Simulation summary

| Formula | System | Method | d_min(C–Mo), adsorbate C to surface Mo [Å] | Longest C–C bond in the adsorbed species [Å] | Length of the longest Mo-C bond within the adsorbed species [Å] |
|---|---|---|---|---|---|
| Mo(PhEt)2 adsorbed on Mo(110) precovered with 9.1 H per nm² | 1.75 nm² cell, PhEt: ethylbenzene | rev-vdW-DF2 | 2.26 | 1.53 | 2.45 |